Simulation summary

the gas-phase dissociative ionization e⁻ + MoO2Cl(OtBu) → MoO2(OtBu) + Cl⁺ + 2 e⁻ | r2SCAN-D4//ωB97X-D3(BJ) (remark: not checked against measurements) | reaction threshold energy from thermochemistry at 0 K: 17.51 eV
gas-phase reaction SiF3N(CH3)2 → SiF3NCH3 + CH3 | PBE0-D3(BJ) | reaction enthalpy at 298 K: 362.8 kJ/mol | reaction entropy ΔS at T = 298 K and p = 1 bar: 182 J/(mol K)
Σ75 (7-51)[11-2] symmetric tilt grain boundary in fcc Au | DFT-PBEsol (remark: the same calculation in r2SCAN missed its lab check; a lower structure may exist; may depend on the cell's size; the boundary is a wide layer) | σ_GB (grain boundary energy): 0.457 J m⁻²
the reaction SiHCH3* → CH3* + SiH* on Ru(0001) | harmonic transition-state theory on rev-vdW-DF2 (remark: this method missed its lab check on barriers; the barrier may be far too high, as the path may not begin at the reactant's lowest pose) | log10 of the site-normalized backward rate constant in s⁻¹ at unit coverages, 300 °C: 6.4
Al(N(CH3)2)2(acetylacetonate) adsorbed on IrAl(110) with mixed Al–Ir termination, acac: acetylacetonate | rev-vdW-DF2 | vibrational zero-point energy change accompanying adsorption: 0.05 eV | q_ads (Bader): -1.07 e | work function shift on adsorption at 1 adsorbate per 1.79 nm²: -0.85 eV | maximum harmonic vibrational wavenumber of the adsorbate: 3027 1/cm
a-In-Zn-O (cation ratio In:Zn = 1:5), O atom (bonded to 2 In and 2 Zn at 1.92 to 2.20 Å), quenched structure 1, no defects | DFT-r2SCAN (remark: such values missed their lab check; a learned potential made the glass) | nuclear quadrupole coupling constant C_Q of ¹⁷O: -2.84 MHz | asymmetry parameter of the nuclear quadrupole interaction: 0.88
beta-Si3N4, interstitial C, net spin moment: 2 μB for charge 0, 1 μB for charge -1 | DFT-r2SCAN (remark: such values missed their lab check) | Franck–Condon shift d_FC in charge state 0, from the geometry of charge state -1: 1.39 eV | Huang–Rhys factor S for relaxation in charge state 0 from the geometry of charge state -1: 30 | effective phonon frequency ħΩ for charge state 0 in the 0/-1 configuration coordinate diagram: 42 meV | Franck–Condon shift d_FC in charge state -1, from the geometry of charge state 0: 1.31 eV | Huang–Rhys factor S for relaxation in charge state -1 from the geometry of charge state 0: 21 | effective phonon frequency ħΩ for charge state -1 in the 0/-1 configuration coordinate diagram: 57 meV
reaction Rh(EtCp)* + H* → Rh* + EtCpH* on Rh(111), EtCpH: 1-ethylcyclopentadiene | optB88-vdW//rev-vdW-DF2 (remark: this method puts whole depositions too far uphill) | ΔE of reaction with adsorbates at infinite separation: 0.78 eV